Simulation summary

Ta2Ni3Si (R-3m) by r²SCAN -> DOS at E_F with SOC 0.50 per eV per atom, cohesive energy per atom with spin-orbit coupling (SOC) 6.08 eV atom⁻¹
Ta3Cr3N (Fd-3m) by r²SCAN -> DOS at E_F with SOC 0.61 per eV per atom, cohesive energy per atom with spin-orbit coupling (SOC) 5.81 eV atom⁻¹
CuMnSn2Te5 (Cmc21) by r²SCAN+rVV10 -> DOS at E_F with SOC 0.49 per eV per atom
Rh6IrCu (C2/m) by r²SCAN -> DOS at E_F with SOC 1.01 per eV per atom, cohesive energy per atom with spin-orbit coupling (SOC) 5.22 eV atom⁻¹
YPt7Bi2P2 (I4/mmm) by r²SCAN -> DOS at E_F with SOC 0.29 per eV per atom
NiAuZn (Cm) by r²SCAN -> DOS at E_F with SOC 0.31 per eV per atom
La2RhPt3Al4 (P-4m2) by r²SCAN -> DOS at E_F with SOC 0.58 per eV per atom, cohesive energy per atom with spin-orbit coupling (SOC) 5.43 eV atom⁻¹
FeVTe3 (P21/m) by r²SCAN+rVV10 -> DOS at E_F with SOC 0.21 per eV per atom
CaAu2SnGe (P4/nmm) by r²SCAN -> DOS at E_F with SOC 0.35 per eV per atom
PtCuAgAu (P4mm) by r²SCAN -> DOS at E_F with SOC 0.34 per eV per atom
Fr2K(CO3)2 (C2/m) by r²SCAN -> DOS at E_F with SOC 0.84 per eV per atom
Y8CTe3Se3 (R-3m) by r²SCAN+rVV10 -> DOS at E_F with SOC 0.51 per eV per atom
CaAu2Sn (P63/mmc) by r²SCAN -> DOS at E_F with SOC 0.47 per eV per atom
HfZrZn3 (Cmcm) by r²SCAN -> DOS at E_F with SOC 0.70 per eV per atom, cohesive energy per atom with spin-orbit coupling (SOC) 3.50 eV atom⁻¹
PtCu2Au (Cmmm) by r²SCAN -> DOS at E_F with SOC 0.30 per eV per atom
Cs7Au5H2 (Immm) by r²SCAN -> DOS at E_F with SOC 0.52 per eV per atom